Simulation summary

compound  symmetry  case  method  remark  electron affinity [eV]  experimental value
ZrPtS2Se2  Pm  sheet, 1 layer  LDA  doubtful  5.51  -
ordered In₀.₅Ga₀.₅S  Pmn2₁  (100) facet, 9.4 Å film  WC  -  4.38  -
BiSbSTe₂  C2/m  (010) facet, 6.3 Å film  LDA  -  4.79  -
brookite titanium dioxide  -  (010) facet, 4.6 Å film  PBE  -  4.77  TiO2 (phase not stated): electron affinity = 4.1 eV (from conduction band minimum versus vacuum)
ordered Hf₀.₅Zr₀.₅O₂  Cmmm  (100) facet, 10.3 Å film  LDA  -  4.84  -
ordered CuIn₀.₅Al₀.₅O₂  P3̄m1  (101̄0) facet, 5.4 Å film  PBE  -  4.41  -
InSb (indium antimonide)  -  (110) facet, 4.6 Å film  PBEsol  -  3.76  electron affinity = 4.59 eV (single crystal, (110) face, photoelectric threshold minus gap)
TiS₂ (titanium disulfide)  P6₃/mmc  nanosheet, 2 layers  rev-vdW-DF2  -  6.29  -